Task: estimate the DFT-PBEsol result for cubic cadmium telluride (+3% shear deformation between [001] and [110]).
Answer: energy relative to the unstrained cell 1.903 meV/atom and shear stress 0.595 GPa

Q: What does LAK give for cubic boron nitride (+1.5% shear deformation between [110] and [001])?
A: The energy relative to the unstrained cell is 1.936 meV/atom and the shear stress is 7.026 GPa.

Task: estimate the DFT-PBEsol result for rhombohedral CuLuO$_2$ [R$\bar{3}$m, rhombohedral] (under biaxial strain of +2% in the (10$\bar{1}$0) plane, other dimensions fixed).
Answer: energy relative to the unstrained cell 12.29 meV/atom and mean in-plane stress, positive in tension 6.582 GPa

Q: What does DFT-PBEsol give for In2SbGaAlAs5 [Cm] (+1.5% uniaxial strain along [001])?
A: The energy relative to the unstrained cell is 0.931 meV/atom and the uniaxial stress, positive in tension is 0.767 GPa.

Q: What does DFT-r2SCAN give for LiNbO3-type ZnTiO3 [R3c] (+1.6% uniaxial strain along [1-100], other dimensions held)?
A: The energy relative to the unstrained cell is 2.687 meV/atom and the uniaxial stress, positive in tension is 5.131 GPa.

Task: estimate the DFT-r2SCAN result for orthorhombic ordered In$_{0.5}$Ga$_{0.5}$S [Pmn2$_1$, orthorhombic] (-2.4% [010] uniaxial strain, lateral dimensions fixed).
Answer: energy relative to the unstrained cell 5.840 meV/atom and uniaxial stress, positive in tension -3.534 GPa

Q: What does DFT-r2SCAN give for tetragonal ZnMg$_2$N$_2$ [I4/mmm, tetragonal] (+1% strain applied along the [100] axis)?
A: The energy relative to the unstrained cell is 0.915 meV/atom and the uniaxial stress, positive in tension is 2.526 GPa.

Q: What does rigid-ion Morse (force field) give for zinc-blende ZnO (+1.12% shear deformation between [001] and [110])?
A: The energy relative to the unstrained cell is 0.315 meV/atom and the shear stress is 0.794 GPa.

Task: estimate the MACE-MPA-0 (machine-learned potential) result for tetragonal Sc$_2$Rb$_2$F$_4$Br$_3$Cl [I4mm, tetragonal] (-1.5% (001) biaxial strain).
Answer: energy relative to the unstrained cell 4.633 meV/atom and mean in-plane stress, positive in tension -1.992 GPa

Task: estimate the DFT-r2SCAN result for rhombohedral ordered In$_{0.6}$Ga$_{0.4}$As$_{0.2}$Sb$_{0.8}$ [R3m, rhombohedral] (-1.5% strain applied along the [0001] axis).
Answer: energy relative to the unstrained cell 1.937 meV/atom and uniaxial stress, positive in tension -1.318 GPa

Task: estimate the DFT-r2SCAN result for monoclinic ordered CuAlSe$_{0.5}$S$_{1.5}$ [C2, monoclinic] (+1% strain applied along the [010] axis).
Answer: energy relative to the unstrained cell 0.383 meV/atom and uniaxial stress, positive in tension 0.644 GPa

Task: estimate the DFT (LDA) result for 4H-silicon carbide [P6$_3$mc, hexagonal] (+2.4% [11$\bar{2}$0] uniaxial strain, lateral dimensions fixed).
Answer: energy relative to the unstrained cell 8.876 meV/atom and uniaxial stress, positive in tension 11.55 GPa

Q: What does GFN1-xTB (tight binding) give for orthorhombic ordered In$_{0.25}$Al$_{0.75}$P$_{0.5}$As$_{0.5}$ [Amm2, orthorhombic] (+2.4% strain applied along the [100] axis)?
A: The energy relative to the unstrained cell is 2.945 meV/atom and the uniaxial stress, positive in tension is 1.713 GPa.

Q: What does DFT-r2SCAN give for orthorhombic bismuth niobate (BiNbO$_4$) [Cmc2$_1$, orthorhombic] (+0.75% strain applied along the [010] axis)?
A: The energy relative to the unstrained cell is 0.268 meV/atom and the uniaxial stress, positive in tension is 0.817 GPa.

Task: estimate the DFT-PBEsol result for NbCoSi [F-43m] (+4.5% uniaxial strain along [111]).
Answer: energy relative to the unstrained cell 23.66 meV/atom and uniaxial stress, positive in tension 11.67 GPa

Task: estimate the DFT-PBEsol result for MgB2GeN4 [I-42m] (+1.2% uniaxial strain along [100]).
Answer: energy relative to the unstrained cell 0.922 meV/atom and uniaxial stress, positive in tension 2.949 GPa

Task: estimate the DFT-r2SCAN result for chalcopyrite magnesium silicon nitride (+3% (001) biaxial strain).
Answer: energy relative to the unstrained cell 9.756 meV/atom and mean in-plane stress, positive in tension 5.012 GPa

Task: estimate the rigid-ion Morse (force field) result for cubic lithia (Li$_2$O) [Fm$\bar{3}$m, cubic] (+3% strain applied along the [001] axis).
Answer: energy relative to the unstrained cell 2.574 meV/atom and uniaxial stress, positive in tension 3.442 GPa

Q: What does HISS give for orthorhombic Pt$_3$Mo [Pmmn, orthorhombic] (+1.6% (100) biaxial strain)?
A: The energy relative to the unstrained cell is 12.61 meV/atom and the mean in-plane stress, positive in tension is 8.142 GPa.

Q: What does MACE-MPA-0+D3(BJ) (machine-learned potential) give for orthorhombic GaInS$_3$ [Cmc2$_1$, orthorhombic] (-1% strain applied along the [100] axis)?
A: The energy relative to the unstrained cell is 0.651 meV/atom and the uniaxial stress, positive in tension is -0.958 GPa.

Task: estimate the MACE-MPA-0 (machine-learned potential) result for WC-type niobium mononitride (+2.4% shear deformation between [11$\bar{2}$0] and [0001]).
Answer: energy relative to the unstrained cell 2.724 meV/atom and shear stress 3.307 GPa

Q: What does DFT-r2SCAN give for orthorhombic ordered Cd$_{0.8}$Hg$_{0.2}$S$_{0.8}$Te$_{0.2}$ [Imm2, orthorhombic] (-2% (001) biaxial strain)?
A: The energy relative to the unstrained cell is 3.082 meV/atom and the mean in-plane stress, positive in tension is -0.920 GPa.

Task: estimate the mBEEF result for monoclinic VCa$_2$AsO$_7$ [Cm, monoclinic] (+0.5% strain applied along the [100] axis).
Answer: energy relative to the unstrained cell 0.111 meV/atom and uniaxial stress, positive in tension 0.260 GPa

Q: What does rVV10 give for WMo2S5Te [P3m1] (+1% biaxial strain in the (0001) plane)?
A: The energy relative to the unstrained cell is 2.678 meV/atom and the mean in-plane stress, positive in tension is 2.192 GPa.